First-principles data

According to rev-vdW-DF2, a sheet of Mo2S3Se (P2_1/m) (3 layers) (remark: doubtful) has an ionization potential of 5.23 eV.
According to LDA, the (100) facet of BSbO4 (I-4) (9.6 Å film) has an ionization potential of 6.81 eV.
At the LDA level, the (11-20) surface of In2GaAlN4 (P3m1) (8.4 Å film) shows an ionization potential of 5.63 eV.
At the r2SCAN level, a sheet of 2H-WSSe (1 layer) (remark: doubtful) shows an ionization potential of 5.98 eV.